optB88-vdW//rev-vdW-DF2 predicts that H2 adsorbed on Al/Rh-terminated RhAl(110) precovered with 15.8 Al per nm² (1.01 nm² cell) (remark: the same calculation in rev-vdW-DF2 missed its lab check on clean surfaces) has an adsorption energy (negative if bound) of -0.06 eV.

optB86b-vdW predicts that a 5-layer MoS$_2$ film with AbA CaC AbA CaC AcA layer stacking (stacking sequence read from the bottom up, capital letters denote anions) (remark: not checked against measurements; this method probably binds layers somewhat too strongly) has an interlayer binding energy (per interface) of 25.25 meV/Å².

PBEsol with a finer k-mesh on r2SCAN+rVV10 geometries gives an orthorhombic (Pca2_1) Hf$_{0.5}$Zr$_{0.5}$O$_2$(001) ferroelectric capacitor with Ti-terminated TiN(111) electrodes at zero bias (8 cation planes thick, ordered alloy, rock-salt TiN strained to fit the film, abrupt single-domain model, polarization counted from cubic fluorite, polarized from bottom to top, with one added H atom between cation planes 1 and 2 from the bottom, one per 79 Å², neutral cell) (remark: not checked against measurements; the defect may be spread over several sites; the film became distorted at an interface) a formation energy of the added H (relative to H2 at 0 K, uncorrected) of 0.10 eV.

r2SCAN+rVV10 on rev-vdW-DF2 geometries gives an ordered monolayer of the phosphonic acid C6H2F5O3P (R-PO(OH)2 → RPO3H* + ½ H2, R = pentafluorophenyl) on clean (110) facet of RuAl (3.99 molecules/nm², 2 per cell) (remark: not checked against measurements; r2SCAN+rVV10's magnetism here may be an artefact) a reaction energy per molecule (from the uncoated surface and the gas, negative if favourable) of -2.50 eV and a work function of the uncoated surface of 4.81 eV.

r2SCAN meta-GGA predicts that an O atom (bonded to 2 Ga and 1 Zn; to 2 Ga and 2 Zn without the defect; 2.87 Å from the defect) at an O vacancy (charge +2; the missing O was bonded to 3 Ga; nearest metals Ga at 2.7 Å, Ga at 2.7 Å, Ga at 3.3 Å, Zn at 3.3 Å and Ga at 3.3 Å) in amorphous Ga-Zn oxide (Ga:Zn = 2:1) (remark: such values missed their lab check; a learned potential made the glass) has a quadrupole coupling C_Q of ¹⁷O of 4.15 MHz and a field-gradient asymmetry η of 0.42.

LAK ΔSCF on r2SCAN geometries gives an O atom (neighbours Ga at 1.94 Å (which has 4 O), Ga at 1.94 Å (4 O), Zn at 2.06 Å (4 O), In at 2.25 Å (5 O); 3.15 Å from the defect) at an O vacancy holding two H (charge 0; as two H on metals; the missing O was bonded to 2 In and 2 Zn; nearest metals In at 2.0 Å, Zn at 2.1 Å, Zn at 2.2 Å, In at 2.9 Å and Ga at 3.1 Å) in amorphous In-Ga-Zn oxide (In:Ga:Zn = 1:1:4) (remark: not checked against measurements; a learned potential made the glass) a core-level O 1s binding-energy shift (relative to its element's mean in the defect-free film) of 0.62 eV.

harmonic transition-state theory on rev-vdW-DF2 predicts that the reaction Mo((CH3)3CN)2(N(CH3)2)2* → Mo((CH3)3CN)2(CH3NCH2)(N(CH3)2)* + H* on Si-terminated tetragonal MoSi2(112) precovered with 4.8 H per nm² (1.65 nm² cell) (remark: this method missed its lab check on clean surfaces' barriers; the barrier may be far too high, as the path may not begin at the reactant's lowest pose; the surface itself rearranges; the layer rearranges into a higher form than its reference, and a lower one may exist; may be too fast, as any rise to the separated fragments isn't counted) has a log10 of the forward rate constant in s⁻¹ (200 °C) of 0.9, a log10 of the forward rate constant in s⁻¹ (300 °C) of 2.7, a log10 of the forward rate constant in s⁻¹ (400 °C) of 4.0 and a log10 of the reaction probability per collision from the gas (300 °C, if the layer doesn't block it) of 0.0.

optB88-vdW//rev-vdW-DF2 gives CH$_2$OH on C$_2$H$_5$-precovered Ru(10$\bar{1}$5) (5.9 C$_2$H$_5$/nm²) (supercell area of 1.35 nm²) (remark: the same calculation in rev-vdW-DF2 missed its lab check on clean surfaces; the layer rearranges into a higher form than its reference, and a lower one may exist; the layer has a lower arrangement that the search missed; the search may have missed a lower arrangement of the layer) a formation energy (against CH4(g), H2O(g) and H2(g)) of 1.39 eV and a change in adsorption energy from the clean surface (positive if weaker) of 1.05 eV.

ωB97M-V/SMD//B3LYP-D4 gives the second intermediate in the aqueous cleavage of the Si-C bond of SiF3-C≡CH (a cluster model of a low-k film, as made or after a plasma) by OH⁻ (3 further explicit waters, etchant at 1 mol/L, associative path; at this point: with the bond broken and a new group on the center) an intrinsic atomic orbital charge on the central Si of 2.11 e, an intrinsic atomic orbital charge on the leaving C of -0.55 e and a Si-O Wiberg bond order (new bond) of 0.90.

r2SCAN+rVV10 predicts that a Pca2_1 HfO$_2$ (111) slab in vacuum (6 cation layers) (Si-doped in the outermost cation plane of the positive polar face, 1 Hf replaced per 1×2 cell of 90 Å², 2 OH⁻ per cell added to that face and 2 H⁺ to the negative face, polar axis c) (remark: not checked against measurements) has a mean effective coordination number of Si of 3.9, a mean bond length of Si of 1.638 Å, a mean Bader charge of Si of 3.20 e and a mean change in the bond vectors far from the dopants of 0.01 Å.

r2SCAN meta-GGA predicts that an O atom (bonded to 4 Zn at 1.94 to 2.05 Å) in a-GaZnO (Ga:Zn = 1:5) (quenched, defect-free, sample ID 5) (remark: such values missed their lab check; a learned potential made the glass) has a quadrupole coupling C_Q of ¹⁷O of -2.45 MHz and a field-gradient asymmetry η of 0.14.

rev-vdW-DF2 with spin-orbit coupling predicts that a Janus MoSSe homobilayer with atomic sequence Se-Mo-S-S-Mo-Se and stacking sequence AbA BcB from bottom to top (biaxially strained by -2%, stacking written from the bottom layer up, anion sites capitalized) (remark: not checked against measurements) has a splitting of the top two valence bands at K of 72 meV and a mean electrostatic potential at the upper layer's atoms minus the lower's of -68.1 mV.